Calculated properties

## Y8As3Te4Se (#166), neutral vacancy on the As sublattice (VAs), 32-atom supercell, elemental reference states
r2SCAN-L results
remark: doubtful: it includes the strain energy of another functional's geometry
defect formation energy: 4.37 eV